- LuNaS2 [R-3m, No. 166]: r²SCAN (remark: without LO-TO splitting) highest Γ-point phonon frequency 290 cm-1
- Ge3HfN8SiSn [Pm, No. 6]: GGA-PBEsol (remark: doubtful: it includes the strain energy of another functional's geometry) formation energy per atom -0.44 eV/atom